[HSE (25% exact exchange in Si, 33% in Ge) defect energies with mass action] Ge, doped with 10^20.3 cm⁻³ Ga, grown at 700 °C (remark: an upper limit): log₁₀ of the concentration of compensating charges in cm⁻³ = 12
[HSE (25% exact exchange in Si, 33% in Ge) defect energies with mass action] Si_(1−x)Ge_x (x = 40%) doped with 10^20 cm⁻³ B and grown at 750 °C (remark: an upper limit): log₁₀ of the concentration of compensating charges in cm⁻³ = 12